Ir(acac)(CO)2 adsorbed on Ir(100), acac: acetylacetonate by RPBE//rev-vdW-DF2 (remark: the same calculation in rev-vdW-DF2 missed its lab check on binding energies) → ΔG_ads (harmonic approximation, 200 °C, 10 Pa) 0.42 eV, ΔG_ads (harmonic approximation, 300 °C, 10 Pa) 0.73 eV, ΔG_ads (harmonic approximation, 400 °C, 10 Pa) 1.04 eV
cyclo-C(CH2)CHCHCHCH_ads at the Rh(100) surface by rev-vdW-DF2 (remark: this method missed its lab check on binding energies) → ΔG_ads (harmonic approximation, 200 °C, 10 Pa) -2.67 eV, ΔG_ads (harmonic approximation, 300 °C, 10 Pa) -2.38 eV, ΔG_ads (harmonic approximation, 400 °C, 10 Pa) -2.09 eV